Calculated properties

Formula & Symmetry & Case & Functional & Remark & Result \\
\hline
TaNbAsP & Imm2 & - & PBEsol & - & enthalpy of formation -0.87 eV/atom \\
Ru & - & (101̄0) surface plane, 7.0 Å thick film & PBEsol & - & surface energy 3.38 J/m^2 \\
W2Mo2Te3SSe4 & Pm & - & PBE+D3(BJ) & - & harmonic mean of the directional hole effective masses 1.163 m0; ΔE_mix vs. Pm WMoS₂Se₂ and Pm WMoTe₂Se₂ 8.609 meV atom⁻¹ \\
WS₂ & - & neutral S-on-W antisite (SW) in a sheet, 36-atom simulation cell, W-rich chemical potentials & LDA & doubtful: it includes the strain energy of another functional's geometry & E_f 7.29 eV \\
Mn₂Au₅ & C2/m, no. 12 & (100) surface plane, 9.0 Å thick film & PBEsol & - & near-Fermi-level density of states (DOS, window half-width ≈ 0.2 eV) 0.440 states/eV per atom; spin polarization ratio near the Fermi energy -30.48 %; largest single-site spin moment (m_max) 3.992 μ_B \\
Pt₂GeSi & P2₁/m, no. 11 & - & PBEsol & - & a 5.651 Å; unit cell dimension b 3.650 Å; c-axis lattice parameter 6.032 Å \\
YInAl₄N₆ & Cm, no. 8 & - & PBE & - & a 5.735 Å; unit cell dimension b 10.01 Å; c-axis lattice parameter 5.186 Å; density 4.416 g cm⁻³; mean nearest-neighbour distance 1.954 Å; average bond length from Y to its 4 closest atoms 2.298 Å \\
In₂PAs & Pmn2₁, no. 31 & - & PBEsol & - & G_Hill 28.59 GPa; VRH Young's modulus 73.69 GPa \\
Ga₃AlO₆ & Cm, no. 8 & neutral Ga vacancy defect (VGa) (site 1 of 3), 30-atom cell, chemical potentials of the pure elements & PBE & - & E_f 9.01 eV \\
Mg₄ZrN₄ & P4̄3m, no. 215 & Na dopant on a Mg site (NaMg) (site 2 of 2), 1 of 16 replaced & PBE & doubtful: the moment doesn't fit the electron count, so bands are partly filled on this k-mesh & total spin moment per cell 0.550 μ_B; largest single-site spin moment (m_max) 0.039 μ_B \\
delta-TiH2 & Fm-3m & (111) surface, 10.2 Å film & r2SCAN & doubtful: it includes the strain energy of another functional's geometry & surface energy 1.37 J/m^2 \\
Nb₂VSn & Ama2, no. 40 & - & PET-MAD-S 1.6 (machine-learned potential) & - & volume 17.5 A^3/atom \\